Simulation summary

formula	symmetry	case	functional	remark	quadrupole coupling eQVzz/h of ⁹¹Zr [MHz]	net spin on the atom (in its Voronoi cell) [electrons]
monoclinic ZrO2	P21/c	Se on O's site, charge +1, spin 1/2, on the O site with 3 Zr at a mean 2.09 Å, about C1 symmetry, nucleus: Zr with 6 O at 2.05 to 2.28 Å and 1 Se at 2.54 Å, 2.54 Å from the atom with the most spin	PBEsol on HSE06 geometries	this charge is never the stable one	32.0	0.032
ordered Hf0.5Zr0.5O2	Pc, no. 7	Sc_Hf-Al_Zr associate, polar orthorhombic phase, Hf and Zr in alternate (001) planes, charge -1, spin 1/2, about C1 symmetry, nucleus: Zr with 7 O at 2.01 to 2.41 Å, 2.41 Å from the atom with the most spin	DD-PBE0 on HSE06 geometries	this charge is never the stable one	-35.4	-0.010